Calculated properties

According to r2SCAN, CaZrPbO5 (space group P-1) (+1.2% uniaxial strain along [100]) (remark: without LO-TO splitting) has an ω_max(Γ) of 701 1/cm. At the HSE06 level, ditantalum silicide (space group P-3m1) (-1% biaxial strain in the (10-10) plane) (remark: without LO-TO splitting) shows an ω_max(Γ) of 442 1/cm. At the PBEsol level, Ca2HgF6 (space group Immm) (-2.4% biaxial strain in the (001) plane) (remark: without LO-TO splitting) shows an ω_max(Γ) of 384 1/cm. At the PBEsol level, distrontium cuprate (space group Immm) (+2% biaxial strain in the (010) plane) (remark: without LO-TO splitting) shows an ω_max(Γ) of 561 1/cm. According to PBEsol, Sr3MgO (space group Pm-3m) (remark: without LO-TO splitting) has an ω_max(Γ) of 194 1/cm. At the r2SCAN level, Hf3ScAg4 (space group I4mm) (remark: without LO-TO splitting) shows an ω_max(Γ) of 233 1/cm. According to HSEsol, Ti2ZnSn (space group P4/mmm) (remark: without LO-TO splitting) has an ω_max(Γ) of 307 1/cm. According to r2SCAN, BaCaPBr (space group R-3m) (remark: without LO-TO splitting) has an ω_max(Γ) of 265 1/cm. At the r2SCAN level, Hf2SiGeO8 (space group I-4m2) (remark: without LO-TO splitting) shows an ω_max(Γ) of 988 1/cm. At the PET-OMat-S (machine-learned potential) level, Pt3Mg (space group Cmmm) (remark: without LO-TO splitting) shows an ω_max(Γ) of 260 1/cm. At the PET-OMAD-S (machine-learned potential) level, Mg3Pb3Se5Te (space group P3m1) (on the lattice of Mg3Cd3Se5Te) (remark: without LO-TO splitting) shows an ω_max(Γ) of 328 1/cm. According to PBEsol, Ga5AlN6 (space group P31m) (remark: without LO-TO splitting) has an ω_max(Γ) of 688 1/cm. At the r2SCAN level, MoPt2-type VPt2 (space group Immm) (+2% biaxial strain in the (001) plane) (remark: without LO-TO splitting) shows an ω_max(Γ) of 205 1/cm. According to LDA, SrCa2P2 (space group P-3m1) (remark: without LO-TO splitting) has an ω_max(Γ) of 272 1/cm. At the PBEsol level, CaPbTi2O6 (space group Pmm2) (remark: without LO-TO splitting) shows an ω_max(Γ) of 749 1/cm. According to PBEsol, Ti6Sn2O (space group P-3m1) (remark: without LO-TO splitting) has an ω_max(Γ) of 510 1/cm.